Calculated properties

Compound  Symmetry  System  Method  Remark  Result  experiment
β-silicon nitride  P63/m  -  PBE  -  calculated band gap 4.31 eV  Si3N4 (amorphous): band gap = 5.0 eV (approximate value)
AlBe2Ni3  P-3m1  -  PBEsol  -  energy of formation -0.49 eV per atom  -
ZrGeSi  Fdd2  (010) surface, 4.6 Å film  PBE  -  surface energy 1.43 J/m²  -
HfO8TiZr2  C222  N_O (next to 1 Hf and 2 Zr), 4.17% N-doped  r²SCAN  doubtful  largest spin moment on one atom 0.536 μB  -